The band of the O-H stretch of OH bonded to two In (one mode per cell) at the reacting site before the step O-H* + SiMe3(NMe2) → O-SiMe3* + HNMe2 on hydroxylated bixbyite In2O3(111), with 3.4 bridging OH per nm² (1.8 nm² cell) was studied in PBEsol (remark: not checked against measurements; rough, from few k-points), where its IR intensity per cell summed over both in-plane directions equals 0.4 km/mol.